First-principles data

r2SCAN meta-GGA gives an excess hydrogen atom in a-W2C (energetically preferred site at half saturation, equilibrated with an ideal H2 gas reservoir, averaged over cells) (remark: not checked against measurements; a learned potential made the glass) a common logarithm of the gas pressure p (bar) at 25 °C of 5.2, a common logarithm of the gas pressure p (bar) at 100 °C of 5.5 and a common logarithm of the gas pressure p (bar) at 400 °C of 6.2.